Within DFT (LDA), cubic Ga1 Sr1 in Pm-3m, #221 is found to have a magnetic moment of 0.00 μB per atom.